Calculated properties

Calculations on polar orthorhombic (Pca21) HfO2 with Ba on 3.12% of the cation sites and Mo on 3.12% of the cation sites (stress-free, one quasi-random Hf30BaMoO64 cell) with r²SCAN+rVV10 yield an effective coordination number of oxygen of 3.3 and a mean bond length at O sites of 2.121 Å.
With r²SCAN+rVV10, we obtain for monoclinic P21/c HfO₂ co-doped with Ca (6.25%) and Ta (12.5%) on the cation sublattice (stress-free, one quasi-random Hf26Ta4Ca2O64 cell) an effective coordination number of oxygen of 3.3 and a mean bond length at O sites of 2.117 Å.
Calculations on the polar Pca2₁ phase of Hf₀.₅Zr₀.₅O₂ with 6.25 cat.% Sr and compensating vacancies on 3.12% of O sites (clamped to the polar phase's (001) plane at +2% biaxial strain, in its own lowest orientation, one quasi-random Hf15Zr15Sr2O62 cell) with r²SCAN+rVV10 yield an effective coordination number of oxygen of 3.2 and a mean bond length at O sites of 2.140 Å.
With r²SCAN+rVV10, we obtain for t-phase HfO₂ (space group P42/nmc) with 3.12 cation% Mg and 6.25 cation% Nb (stress-free, one quasi-random Hf29Nb2MgO64 cell) an effective coordination number of oxygen of 3.2 and a mean bond length at O sites of 2.117 Å.